{"formula": "Ga–As bond cleavage in GaCl2(H2O)-AsH2 (a cluster model of GaAs) by HBr in aqueous solution", "case": "3 additional explicit water molecules, 1 M preassociated etchant, incoming ligand binds to the metal first", "xc": "ωB97M-V/SMD//B3LYP-D4", "remark": "this method missed its lab check; the metal has fewer neighbors than in many solids, so may react far more easily than its film; the metal may hold too few waters; ωB97M-V's barriers on metals are below measured ones", "common logarithm of the transition-state theory (TST) rate per bond per second with 1 molar pre-associated etchant at 25 °C": 4.9}
{"formula": "HfF3-OSi(OH)3 + HF2⁻ reaction in water (Hf–O bond breaking, Hf silicate cluster model)", "case": "3 additional explicit waters, etchant concentration 1 mol/L, via initial coordination of the entering group to the metal", "xc": "ωB97M-V/C-PCM//B3LYP-D4", "remark": "this method missed its lab check; the change with temperature is unreliable; the metal has fewer neighbors than in many solids, so may react far more easily than its film; the metal may hold too few waters; ωB97M-V's barriers on metals are below measured ones; forms with a further bridge, which can be much lower, were left out", "log10(k_Eyring/s⁻¹) per bond at 80 °C with 1 mol/L etchant": 6.9}